According to r2SCAN+rVV10 with HSE06 band edges, P21/m MoTe2(001) on P63/mmc YSF(0001) (remark: this method failed a lab check: a barrier's change between two metals on one substrate) has an electron barrier of 1.33 eV and a hole barrier of 2.20 eV. At the r2SCAN+rVV10 level, the BaF$_2$ (110)/GaSb (110) interface shows a work of separation of 0.531 J/m², a shortest distance across of 1.99 Å and an interface dipole of -2.72 eV. According to r2SCAN+rVV10 with HSE06 band edges, an AgBr (111)/AgYTe$_2$ (101) junction has a valence offset (film less substrate) of -0.739 eV and a conduction offset (film less substrate) of -0.232 eV. At the r2SCAN+rVV10 level, the PtGe (001)/ScAlN$_2$ (100) [wurtzite (11-20)] interface shows a shortest distance across of 1.86 Å and an interface dipole of 3.09 eV. At the r2SCAN+rVV10 level, the YAg (110)/TiPtGe (110) interface shows a shortest distance across of 2.74 Å and an interface dipole of -0.852 eV. At the r2SCAN+rVV10 with HSE06 band edges level, a RbF (100)/BaO (100) junction shows a valence offset (film less substrate) of -3.90 eV and a conduction offset (film less substrate) of 0.616 eV. At the r2SCAN+rVV10 with HSE06 band edges level, a film of Mo (110) on SrMg$_2$Sb$_2$ (10-11), coincidence cell 2 (remark: this method failed a lab check: a barrier's change between two metals on one substrate) shows an electron barrier of 0.341 eV and a hole barrier of 0.954 eV. At the r2SCAN+rVV10 level, the BaAl$_2$Te$_4$ (100)/CuGaSe$_2$ (103) interface shows a work of separation of 0.436 J/m², a shortest distance across of 2.58 Å and an interface dipole of -0.772 eV. According to r2SCAN+rVV10 with HSE06 band edges, a MgI$_2$ (0001)/FeP$_2$ (010) junction has a valence offset (film less substrate) of -0.445 eV and a conduction offset (film less substrate) of 2.08 eV. According to r2SCAN+rVV10, the Zn$_2$V$_2$O$_7$ (021)/Si$_3$Ge (112) [diamond structure (110)] interface has a work of separation of 1.74 J/m², a shortest distance across of 1.69 Å and an interface dipole of 0.377 eV. At the r2SCAN+rVV10 level, a film of Ni (111) on HfSiO$_4$ (101) (remark: this method failed a lab check: a work of adhesion's change between two substrates) shows a work of separation of 1.51 J/m², a work of adhesion (at most twice the metal's surface energy) of 1.51 J/m² and a contact angle of 113 degrees. According to r2SCAN+rVV10, the V$_3$Sn (100)/SiO$_2$ (001) (P4$_1$2$_1$2) interface has a shortest distance across of 2.00 Å. At the r2SCAN+rVV10 with HSE06 band edges level, Pnma Ir2Si(010) on Ama2 Sr2GeSe4(100) (remark: this method failed a lab check: a barrier's change between two metals on one substrate) shows an electron barrier of 1.24 eV and a hole barrier of 1.40 eV. According to r2SCAN+rVV10 with HSE06 band edges, a BaHI (001)/Ge (111) junction has a valence offset (film less substrate) of -1.99 eV and a conduction offset (film less substrate) of 0.831 eV. At the HSE06 with spin–orbit coupling level, the Hg$_{0.4375}$Zn$_{0.0625}$Cd$_{0.5}$Te/InAlSb (50% In) interface on a (110) Zn$_{0.0625}$Cd$_{0.9375}$Te substrate (remark: this method failed a lab check: barrier for electrons) shows an electron barrier from the first layer into the second of 0.299 eV. According to r2SCAN+rVV10 with HSE06 band edges, an YAlO$_3$ (110)/Be$_2$C (111) junction has a valence offset (film less substrate) of -4.97 eV and a conduction offset (film less substrate) of 0.473 eV. At the r2SCAN+rVV10 level, the MgO (100)/CuAlTe$_2$ (001) interface shows a work of separation of 0.208 J/m², a shortest distance across of 3.10 Å and an interface dipole of -0.230 eV. According to r2SCAN+rVV10, the Ti$_2$InN (0001)/TiSi$_2$ (001) (Fddd) interface has a work of separation of 4.40 J/m², a shortest distance across of 2.45 Å and a contact potential of 1.19 eV. At the r2SCAN+rVV10 with HSE06 band edges level, a film of SiTe$_2$ (0001) on CaCO$_3$ (0001) (remark: this method failed a lab check: a barrier's change between two metals on one substrate) shows an electron barrier of 4.56 eV and a hole barrier of 2.58 eV. At the r2SCAN+rVV10 with HSE06 band edges level, I4/mmm NbPd3(112) on P-3m1 CaMg2Sb2(0001), fit 3 (remark: this method failed a lab check: a barrier's change between two metals on one substrate) shows an electron barrier of 0.509 eV and a hole barrier of 0.666 eV. According to r2SCAN+rVV10, Fm-3m Pt(111) on R-3m RbDyS2(0001), fit 2 has a shortest distance across of 3.43 Å and an interface dipole of 3.89 eV. Experiment gives Ir on Ge a Schottky barrier for electrons of 0.42 eV (300 K, n-type, highest reported value). According to r2SCAN with HSE06 band edges, the Ge (111)/Ir interface has an electron barrier of 0.656 eV and a hole barrier of -0.00347 eV. According to HSE06 with spin–orbit coupling, ZnSe0.6875Te0.3125/In0.5Ga0.5P on In0.625Ga0.375P(110) (remark: this method failed a lab check: barrier for electrons) has an electron barrier from the first layer into the second of -0.118 eV. According to r2SCAN+rVV10 with HSE06 band edges, BiClTe on GeS has an electron barrier from the lower sheet into the upper of -1.33 eV.